Calculated properties

Calculations on a substitutional Sn impurity at the Al site in w-AlN (charge +1, atom: Al with 4 N at 1.87 to 1.91 Å, 3.1 Å from the defect) with PBEsol ΔSCF on r²SCAN geometries (remark: such values missed their lab check, which had only other elements) yield a change in aluminum 2p binding energy from its perfect-crystal value of 0.50 eV.

Calculations on the Cl-vacancy pair (Cl_O–V_O) in α-Al₂O₃ (R3̄c, #167) (charge +1, atom: Al with 3 O at 1.79 to 2.10 Å and 1 Cl at 2.19 Å, 1.4 Å from the defect) with r²SCAN ΔSCF (remark: such values missed their lab check, which had only other elements) yield a change in aluminum 2p binding energy from its perfect-crystal value of -0.17 eV, an initial-state component of the aluminum 2p XPS chemical shift, referenced to the defect-free host of 0.45 eV and a final-state term of the Al 2p CLS (referenced to the defect-free bulk) of -0.62 eV.